DFT results

TiO2 in the anatase structure with Ti-site substitution of 4 Si per 8 f.u. (stress-free P2221 structure, one SQS configuration, indexed on the ideal anatase cell with a ≤ b, 0 K single-domain value at constant strain) was studied in r2SCAN+rVV10 with PBEsol's Born charges and ε∞ (remark: this method missed its lab check; a very soft mode makes the permittivity uncertain along one axis), where its mean static dielectric constant ε_0 equals 19.3, its static relative permittivity along the a axis equals 21.8, its static dielectric constant along b equals 21.8 and its total (ionic + electronic) dielectric constant in the c direction equals 14.2.